AM05 run on NaAlPH [P6_3mc] finished: V/N = 18 Å³ per atom
WC run on ZnHgTe2 [P3m1], (11-20) in-plane biaxial strain of -1.5% finished: V/N = 31 Å³ per atom
r2SCAN run on Al4Pb [I4/m] finished: V/N = 20 Å³ per atom
HSE06 run on MoCu2 [R-3m] finished: V/N = 13 Å³ per atom